compound; system; functional; remark; shortest Al–Al bond [angstrom]; maximum Al–Al bond length [angstrom]; Al(surface)-O(adsorbate) bond distance [angstrom]
bare Al(111); "surface Al atom (bonded to 8 Al, and to O of the adsorbate; 0.2 Å above the adsorbate-free surface's top heavy atom; one of 2 alike) beside reacted RuO4 (split into O3Ru (on Al) and O (on Al)), coverage 0.91 per nm²"; r2SCAN+rVV10; other products may be lower; 2.78; 2.96; 1.85